DFT (r2SCAN) run on hexagonal ZnO (P63mc) with Mo substituting for 2.78% of the Zn atoms (1.2×10²¹ cm⁻³), periodic impurity array (q = 0), undoped r2SCAN latt. params., site sym. 3m, w/o SOC (remark: not checked against measurements) finished: share of the conduction band edge on Mo = 1.7 %, spin splitting of the conduction band edge (minority minus majority) = 0.029 eV